{"formula": "B4 ZnO", "xc": "r2SCAN+U", "theoretical energy gap [eV]": 1.2, "expt.": "band gap = 3.37 eV (300 K)"}
{"formula": "Y16Zr15SnO56", "sg": "#166", "xc": "r²SCAN", "theoretical energy gap [eV]": 3.4}
{"formula": "Ca4CoO6", "sg": "R-3c", "xc": "r2SCAN+rVV10", "theoretical energy gap [eV]": 0.7}
{"formula": "CaLaMgTaO6", "sg": "#4", "xc": "HSE", "theoretical energy gap [eV]": 6.0}
{"formula": "Ho3GaO6", "sg": "#36", "xc": "r²SCAN", "remark": "4f levels left out", "theoretical energy gap [eV]": 4.3}
{"formula": "CsNa3Au", "sg": "R-3m", "xc": "r2SCAN+rVV10", "theoretical energy gap [eV]": 0.0}
{"formula": "Ti2VNi12Al", "sg": "#187", "xc": "r²SCAN", "theoretical energy gap [eV]": 0.0}
{"formula": "In3VO6", "sg": "#148", "xc": "r2SCANh", "theoretical energy gap [eV]": 1.4}
{"formula": "Ga2AlAsSe3", "sg": "#8", "xc": "HSE", "theoretical energy gap [eV]": 1.6}
{"formula": "SmGeO", "sg": "R-3m", "xc": "DD-r2SCANH", "remark": "4f levels left out", "theoretical energy gap [eV]": 1.4}
{"formula": "C4N5S3", "sg": "#14", "xc": "HSE", "theoretical energy gap [eV]": 0.6}
{"formula": "BiTiO3Cl", "sg": "#12", "xc": "HSE", "theoretical energy gap [eV]": 3.8}
{"formula": "ZnGaSbTe", "sg": "#160", "xc": "HSE", "theoretical energy gap [eV]": 1.3}
{"formula": "Li3Cu7P4", "sg": "C2/m", "xc": "r²SCAN", "theoretical energy gap [eV]": 0.0}
{"formula": "HfNb3C4", "sg": "#12", "xc": "r²SCAN", "theoretical energy gap [eV]": 0.0}
{"formula": "TlSbO2", "sg": "#15", "xc": "DD-r2SCANH with spin-orbit coupling", "theoretical energy gap [eV]": 2.5}